{"formula": "the reaction cyclo[CH(O)CH2CH2CHCHCH2CH2CH]* → cyclo[CCH(O)CH2CH2CHCHCH2CH2]* + H* on Ir(111)", "xc": "harmonic transition-state theory on optB88-vdW//rev-vdW-DF2", "remark": "the same calculation in rev-vdW-DF2 missed its lab check on barriers", "log10 k_f(200 °C) in s⁻¹": 11.1, "log10 k_f(300 °C) in s⁻¹": 11.5, "log10 k_f(400 °C) in s⁻¹": 11.8, "log10 of the backward rate constant in site⁻¹ s⁻¹ at 300 °C and unit coverages": 7.0}
{"formula": "the gas-phase dissociative electron attachment e⁻ + Si(NEt2)2 → Si(NEt2) + NEt2⁻", "xc": "r2SCAN-D4//ωB97X-D3(BJ)", "remark": "not checked against measurements", "minimum energy thermochemically required for the reaction at 0 K [eV]": 2.58}
{"formula": "W(CH3)6 adsorbed on Si-terminated tetragonal WSi2(112)", "xc": "detailed balance with unit sticking on optB88-vdW//rev-vdW-DF2", "remark": "the same calculation in rev-vdW-DF2 missed its lab check on binding energies", "log10 of the desorption rate constant in s⁻¹ at 200 °C": 9.3, "log10 of the desorption rate constant in s⁻¹ at 300 °C": 10.5, "log10 of the desorption rate constant in s⁻¹ at 400 °C": 11.3}
{"formula": "cubic TeZn", "sg": "F4̄3m", "case": "substitutional Li on the Zn site at the (111) intrinsic stacking fault, charge -1", "xc": "PBEsol on r2SCAN geometries", "remark": "not checked against measurements", "dopant segregation energy at the site closest to the fault plane, taken from the side of the polar fault with the lower dopant energy, negative values meaning segregation is favored [eV]": 0.000}
{"formula": "the gas-phase ion-pair formation e⁻ + AlCl(NH2) → Al(NH2)⁺ + Cl⁻ + e⁻", "xc": "CCSD(T)//ωB97X-D3(BJ)", "remark": "not checked against measurements", "minimum energy thermochemically required for the reaction at 0 K [eV]": 8.22}
{"formula": "cubic Pt", "sg": "Fm3̄m", "xc": "PBEsol", "E_coh per atom [eV/atom]": 6.41, "measured": "cohesive energy 565 kJ/mol, or 5.86 eV per atom (atomisation enthalpy)"}
{"formula": "amorphous SiO₂ with a surface OH density of 4.1 nm⁻²", "case": "Sn atom (in C4H12N2Sn; bonded to 2 N, and to 2 O of the surface) of the adsorbed product of the step O-H* + O-Sn(NMe2)3* → (O)2Sn(NMe2)2* + HNMe2 (earlier: Sn(NMe2)4 binds at O-H and loses NMe2 as HNMe2), coverage 0.69 per nm²", "xc": "HSE06 ΔSCF on r2SCAN+rVV10 geometries", "remark": "not checked against measurements; one small patch, and a learned potential made the glass; the surface is metastable, as it has a lower form; the product may have lower forms", "core-level Sn 3d5/2 binding-energy shift (relative to Sn bonded to 4 N in gaseous Sn(NMe2)4) [eV]": 1.81}
{"formula": "wet-etch step in which aqueous H₃O⁺ breaks the Si-F bond of SiH₂(SiH₃)-F (a model cluster for silicon previously etched with a halogen) by acid hydrolysis", "case": "3 further explicit waters, etchant at 1 mol/L, associative path", "xc": "r2SCAN-D4/SMD//B3LYP-D4", "remark": "this method missed its lab check; probably too high, as the hydronium must stay beside the bond", "Gibbs energy change ΔG for forming the prereaction complex from the separated reactants at 25 °C [kJ/mol]": 36.5, "Gibbs free energy change for forming the intermediate adduct from the separated reactants at 25 °C [kJ/mol]": 48.6, "relative Gibbs energy of TS2 (Si-F cleavage and H transfer, 25 °C, separated reactants = 0) [kJ/mol]": 70.8, "Gibbs free energy of the product complex relative to the separated reactants at 25 °C [kJ/mol]": 56.7}
{"formula": "InGaZnO₄ in the amorphous phase", "case": "Ga atom (neighbours O at 1.91, 1.92, 2.04 and 2.08 Å; nearest metal In at 2.99 Å; 2.21 Å from the defect) with the most spin in its sphere at an O vacancy (charge +1; the missing O was bonded to 1 In and 2 Ga; nearest metals Ga at 2.2 Å, In at 2.3 Å, Ga at 2.9 Å, In at 2.9 Å and Zn at 3.6 Å)", "xc": "LAK on r2SCAN geometries", "remark": "a learned potential made the glass; this form is never the stable one in HSE06", "s-orbital spin population in the atom's PAW sphere [electrons]": 0.063, "p-electron spin moment of the atom within its PAW sphere [electrons]": 0.064, "atomic d spin population ρ_d within the PAW radius [electrons]": 0.012}
{"formula": "gaseous Co(NH2)", "case": "name: amidocobalt", "xc": "r2SCAN-D4//ωB97X-D3(BJ)", "remark": "not checked against measurements", "IE_v [eV]": 7.41, "adiabatic ionization energy (AIE) [eV]": 7.27, "vertical electron affinity EA_v [eV]": 0.93, "electron affinity E(optimized neutral) − E(optimized anion) [eV]": 0.98, "anion vertical electron detachment energy (VEDE) [eV]": 1.00}
{"formula": "2D GeS (monolayer, SnS prototype)", "case": "at +1% biaxial strain, uniform polarization reversal at fixed lattice, at the transition state", "xc": "r2SCAN+rVV10", "remark": "not checked against measurements", "shortest Ge–S bond length for 5-coordinate Ge [angstrom]": 2.32, "max d(Ge-S) for CN(Ge) = 5 [angstrom]": 3.43}
{"formula": "first transition state in the aqueous cleavage of the Si-N bond of Si(NH2)(OH)2-NHSiH3 (a cluster model of silicon nitride) by F⁻", "case": "3 further explicit waters, etchant at 1 mol/L, associative path; at this point: Si-F forms", "xc": "ωB97M-V/SMD//B3LYP-D4", "Wiberg bond order between the central Si and the leaving N": 0.76, "intrinsic atomic orbital (IAO) charge on the Si center [e]": 1.83, "IAO charge on the leaving N [e]": -1.19, "Wiberg bond index (WBI) for the incipient Si–F bond": 0.14}
{"formula": "bare Ru(0001) slab", "case": "pentakis(dimethylamido)tantalum adsorbed on a full inhibitor layer of (dimethylamino)trimethylsilane (bound by SiMe3(NMe2) → SiC5H14N* + ½ H2; 1.9 per nm²), less one molecule per cell,, 1.57 nm² cell", "xc": "transition-state theory on optB88-vdW//r2SCAN+rVV10", "remark": "not checked against measurements; with estimated vibrations", "activation energy of non-dissociative desorption at 250 °C (Arrhenius) [eV]": 1.44, "log10 of the molecular desorption rate constant in s⁻¹ at 150 °C": 2.4, "log10 of the molecular desorption rate constant in s⁻¹ at 250 °C": 5.7, "log10 of the molecular desorption rate constant in s⁻¹ at 350 °C": 7.9}
{"formula": "Si(001)-(2×1) slab with the remaining surface sites passivated by hydrogen", "case": "band of the Ge-Si stretch of SiH3 bonded to Ge (mixed with the motion of the slab's own bonds; one mode per cell) at the reacting site after the step Si2H6(g) → SiH3* + SiH3* (at neighbouring atoms of two dimers in one row (bare Si and bare Ge)), 2.4 nm² cell", "xc": "rev-vdW-DF2", "remark": "the product may have lower forms", "d_avg of the bonds involved in the stretching mode [angstrom]": 2.389}
{"formula": "the aqueous equilibrium [In(C3H2O4)(H2O)4]⁺ ⇌ [In(C3H2O4)(OH)(H2O)3] + H⁺", "case": "ligand, in any protonation state: malonate", "xc": "ωB97M-V/SMD//B3LYP-D4 with no outer waters and a literature proton hydration energy", "remark": "this method missed its lab check; the method's mean absolute error on like measurements is 4.1 log units", "negative base-10 logarithm of the acid dissociation constant at 25 °C": -0.1, "standard Gibbs free energy change for the reaction at 25 °C [kJ/mol]": -0.8}
{"formula": "ZrCl₄ + Al(CH₃)₃ → Zr(CH₃)Cl₃ + Al(CH₃)₂Cl (gas-phase ligand exchange)", "xc": "ωB97X-D3(BJ)", "new Zr–C bond length in the first product [angstrom]": 2.17, "Mayer bond order between the newly bonded Zr and C atoms in the first product": 1.09, "q_Zr (Hirshfeld, product 1) [e]": 0.66, "d(Al–Cl) of the new bond in the second product [angstrom]": 2.11, "BO_Mayer(Al–Cl) of the new bond in product 2": 1.14, "Hirshfeld charge of the aluminum atom in the second product [e]": 0.58}
{"formula": "180° polarization domain wall on (101̄0) in wurtzite-structure ZnSe", "case": "the zigzag inversion boundary IDB*, at +3% biaxial strain across the polar axis", "xc": "PBEsol", "remark": "not checked against measurements", "wall energy [mJ/m²]": 101.6, "domain-wall sideways-motion barrier per unit area (entire wall advancing one step) [mJ/m²]": 201.3, "polarization change from one side of the DW to the other [μC/cm2]": 110.0}
{"formula": "cubic C", "sg": "Fd3̄m", "case": "(111) intrinsic stacking fault, under 2% compressive biaxial strain in the plane", "xc": "HSE06 on r2SCAN geometries", "remark": "not checked against measurements", "planar fault energy [mJ/m²]": 198}
{"formula": "H-precovered 4H-SiC(0001̄) surface with bilayer steps, bare only where the reaction needs open sites", "case": "reaction SiCl3CH3(g) → SiCl2CH3* + Cl* (dissociative adsorption) at two neighbouring atoms of a step's edge (bare Si and bare Si), 2.62 nm² cell", "xc": "HSE06-D3(BJ)//r2SCAN+rVV10", "remark": "not checked against measurements; a structure isn't fully relaxed; its electronic state is in doubt", "pre-reaction adsorption energy, negative when bound [eV]": -0.59, "overall reaction energy, from the separated reactants to the product [eV]": -3.29}
{"formula": "bare W(110) slab", "case": "reaction C5H13O2Si* + H2 → C5H14O2Si + H* at a full inhibitor layer of trimethoxy(propyl)silane (bound by Si(nPr)(OMe)3 → SiC5H13O2* + CH2O* + ½ H2; 2.0 per nm²), 1.48 nm² cell, gas at 10 Pa", "xc": "transition-state theory on optB88-vdW//r2SCAN+rVV10", "remark": "r2SCAN+rVV10 missed its lab check on layers' densities and losses; a higher saddle may lie on the way; the reference surface relaxed to a lower form", "Arrhenius activation energy for reaction from the adsorbed state (250 °C) [eV]": 0.10, "log10 of the surface reaction rate constant relative to the adsorbed state, k in s⁻¹, T = 250 °C": 7.5, "log10 of the backward rate constant (s⁻¹) at 250 °C": 12.5, "decadic logarithm of the reaction probability per incident molecule at 250 °C": -7.7}
{"formula": "tetragonal HfO₄Si", "sg": "I4₁/amd", "case": "H–vacancy complex (Hᵢ–V_O), charge -2, spin 1/2, about C1 symmetry, nucleus: Hf with 1 H at 2.02 Å and 7 O at 2.09 to 2.33 Å, 3.13 Å from the atom with the most spin", "xc": "HSE06", "remark": "hardly checked against measurements for such a metal; the orbital term is left out, and may be large; the isotropic part lacks core polarization", "¹⁷⁷Hf A-tensor eigenvalue of smallest magnitude [MHz]": 61.6, "intermediate-magnitude principal value of the ¹⁷⁷Hf hyperfine tensor [MHz]": 66.9, "¹⁷⁷Hf A-tensor eigenvalue of largest magnitude [MHz]": 87.4}
{"formula": "EtCp/Rh(211)", "case": "1.78 nm² cell", "xc": "rev-vdW-DF2", "remark": "not checked against measurements; at best metastable in rev-vdW-DF2; a forced packing, past saturation", "average formation energy per adsorbate at a coverage of 4.5 nm⁻², relative to gas-phase CH₄ and H₂ [eV]": 6.25}
{"formula": "LiPdH", "sg": "P4/mmm", "case": "r2SCAN structure", "xc": "r2SCAN", "G/A (ballistic) across (001) [×10¹⁵ S/m²]": 0.471, "G/A (ballistic) across (100) [×10¹⁵ S/m²]": 0.537, "G/A (ballistic) across (110) [×10¹⁵ S/m²]": 0.454, "G/A (ballistic) across (101) [×10¹⁵ S/m²]": 0.532, "G/A (ballistic) across (111) [×10¹⁵ S/m²]": 0.485}
{"formula": "gas-phase oxidative addition Rh(C2H4)(acac) + Si2H6 → Rh(C2H4)(SiH3)2(acac)", "case": "acac: acetylacetonate", "xc": "PW6B95-D3(BJ)//ωB97X-D3(BJ)", "remark": "the same calculation in ωB97M-V missed its lab check on transition metals' reaction enthalpies; the bond is only partly broken in the product", "heat of reaction ΔH at 298 K [kJ/mol]": -182.6}